{"compound": "tetragonal ordered Mg₀.₂Cd₀.₈O", "space_group": "I4̄, #82", "method": "r²SCANh", "volume per atom [Å3/atom]": 15.2}
{"compound": "KCa2CuO2Cl3", "space_group": "P4/nmm", "method": "r²SCAN", "density [g/cm^3]": 2.94, "E_compound − E_competing phases [meV atom⁻¹]": 52, "cohesive energy per atom [eV per atom]": 4.33}
{"compound": "trigonal F2 O1 Ti1", "space_group": "P3₁21, #152", "method": "r²SCAN+U", "magnetization M [μB/atom]": 0.00}
{"compound": "monoclinic As2 Cu1 La1 Zn1", "space_group": "Cm, #8", "method": "r²SCAN+rVV10", "density [g/cm^3]": 6.65, "E_compound − E_competing phases [meV atom⁻¹]": 7, "cohesive energy per atom [eV per atom]": 4.08}
{"compound": "monoclinic Ag1 B2 Cu1 S4", "space_group": "Pc, #7", "method": "HSEsol", "E_form [eV per atom]": -0.41}
{"compound": "orthorhombic Cs2 Cu1 P1", "space_group": "Cmcm, #63", "method": "r²SCAN", "density [g/cm^3]": 4.53, "E_compound − E_competing phases [meV atom⁻¹]": -41, "cohesive energy per atom [eV per atom]": 2.56}
{"compound": "LiH5TeO6", "space_group": "P1", "system": "no spin", "method": "r²SCAN+rVV10", "volume per atom [Å3/atom]": 8.6}
{"compound": "monoclinic Mo1 O7 P2", "space_group": "C2, #5", "method": "r²SCAN", "highest magnetic moment on any atom [μB]": 1.08, "saturation magnetization [T]": 0.00, "lowest energy among non-FM spin configurations, referenced to FM [meV per magnetic atom]": -1}